Simulation summary

1. hydroxylated hexagonal La2O3(0001), with 10.0 OH per nm², band of the bend of OH bonded to three La (mixed with the Hf-O stretch of O bonded to Hf and three La; skeletal bend at La bonded to eight O; the 2nd highest in wavenumber of 3 such; one mode per cell) at the reacting site after the step O-HfCl3* + H2O → O-HfCl2(OH)* + HCl (earlier: HfCl4 binds at O-H and loses Cl as HCl), 1.2 nm² cell: DFT (PBEsol) (remark: such values missed their lab check in r2SCAN+rVV10; one of several forms of this termination; the product may have lower forms; less sure, as it couples to atoms that were held) harmonic wavenumber 638 cm-1
2. hafnon (HfSiO4), point defect Fe_Hf, spin state with total moment 7 μB for defect charge +1 and 6 μB for defect charge 0, metastable form of the defect at charge +1: HISS (remark: the spin is unsure; such values missed their lab check) effective phonon energy (charge +1, along the +1/0 configuration coordinate) 30 meV, relaxation energy (charge 0, from the geometry of charge +1) 1.54 eV, Huang Rhys factor (charge 0, from the geometry of charge +1) 40, effective phonon energy (charge 0, along the +1/0 configuration coordinate) 33 meV, emission width at 0 K (electron capture at charge +1) 0.60 eV
3. the aqueous cleavage of the Ge-O bond of Ge(OH)3-OH by H2O2 (keeping its O-O bond), 3 further explicit waters, etchant at 1 mol/L, associative path: r²SCAN-D4/SMD//B3LYP-D4 (remark: this method missed its lab check; in ωB97M-V/SMD it lies below a neighboring minimum, so is no barrier from that side) Gibbs energy of the first transition state relative to the separated reactants (Ge-O forms and H transfer, 25 °C) 31.0 kJ/mol
4. rutile SnO2, point defect Fe_Sn, charge state -1, 5 unpaired electrons, free-carrier scattering neglected, defect concentration 1 × 10²⁰ cm⁻³: PBEsol (partly with r²SCAN force constants) + T-matrix and Boltzmann transport (remark: the same calculation in r2SCAN missed its lab check on dopants that give free carriers; the defect's scattering is probably a little low; leaves out scattering by the defect's spin or reorientation) mean phonon-defect scattering rate (1.5 THz) 0.48 ns⁻¹, mean phonon-defect scattering rate (2 THz) 1.5 ns⁻¹, mean phonon-defect scattering rate (3 THz) 16 ns⁻¹, mean phonon-defect scattering rate (4 THz) 17 ns⁻¹, mean phonon-defect scattering rate (6 THz) 13 ns⁻¹, mean phonon-defect scattering rate (8 THz) 21 ns⁻¹
5. amorphous SiOₓ with x = 1.75 (modelled as Si40O70), reaction Si-O + HCl → Si-Cl + H-O of one molecule with one Si-O bond, at one 1.63 Å bond picked as typical, with the attacked Si bonded to 4 O, and the leaving O to 2 Si at an angle of 137° to the bond: PBE0-D3(BJ) on r²SCAN+rVV10 geometries (remark: not checked against measurements; the glass is a bond-switching model) energy of the molecule beside the bond before it reacts (relative to the free gas and the empty glass) -0.23 eV
6. 4H-SiC, vanadium at the silicon position neighboring fluorine at the carbon position, 4H polytype, charge +3, spin 1/2, on the quasi-cubic site of C and the quasi-cubic site of Si, about C1 symmetry, nucleus: Si with 4 C at 1.85 to 1.95 Å and 1 V at 2.58 Å, 2.58 Å from the atom with the most spin: DD-PBE0 on HSE06 geometries (remark: the isotropic part lacks core polarization) isotropic ²⁹Si hyperfine coupling a -14.3 MHz, axial ²⁹Si hyperfine coupling b (A∥ = a + 2b) 0.47 MHz
7. F-terminated α-Al2O3(0001) (15.3 F/nm²), ligand transfer F* + SiCl4 → Cl* + SiFCl3, which hands Cl to a top Al atom (originally bonded to 3 O and 3 F; already with 2 Cl in place of as many F), in-plane supercell area: 1.37 nm2: r²SCAN+rVV10 (remark: this method missed its lab check on barriers; a higher saddle may lie on the way; a lower path may exist; a surface atom is also pulled from its site) activation barrier (from the adsorbed state) 2.76 eV, transition-state energy (relative to the separated reactants) 2.41 eV, reverse barrier (from the adsorbed products) 1.11 eV, overall barrier (largest rise from any state to a later one, desorption included) 2.76 eV
8. aqueous cleavage of the Si-Si bond of SiH(OH)-Si on an edge of a ten-atom cage cut from silicon and capped with H, as on a (100) face (a cluster model of silicon) by acid hydrolysis with H3O⁺, 3 extra explicit H2O, [etchant] = 1 M, direct, adduct-free alternative to the lowest pathway found: LC-ωPBE-D3(BJ)/SMD//B3LYP-D4 (remark: this method missed its lab check; probably too high, as the hydronium must stay beside the bond) Gibbs energy barrier at 25 °C (largest rise from the reactants or any minimum reached first) 158.7 kJ/mol